SbInF6 (space group R-3) was studied in r2SCAN, where its compression modulus equals 15 GPa.